DFT (r2SCAN) run on Pt3Rh2 (I4/mmm) finished: bandgap calculated with spin–orbit coupling (SOC) = 0.00 eV
hybrid DFT (HSE06) run on La3GeI3 (I4132) finished: bandgap calculated with spin–orbit coupling (SOC) = 0.00 eV
hybrid DFT (HSE06) run on LaSb (P4/mmm) finished: bandgap calculated with spin–orbit coupling (SOC) = 0.00 eV; vs experiment: LaSb (NaCl type, Fm-3m): band gap 0 eV (a metal, no gap)
DFT (r2SCAN) run on Fe2IrSi (F-43m) finished: bandgap calculated with spin–orbit coupling (SOC) = 0.00 eV
DFT (r2SCAN) run on Hf2V4Ge3C3 (C2/c) finished: bandgap calculated with spin–orbit coupling (SOC) = 0.00 eV
hybrid DFT (HSE06) run on AuCa2P2 (C2/m) finished: bandgap calculated with spin–orbit coupling (SOC) = 0.00 eV